Within GAM, Hg₄STe₃ [P4̄3m, cubic] (-0.75% (001) biaxial strain) is found to have a calculated VBM–CBM gap of 0.0 eV.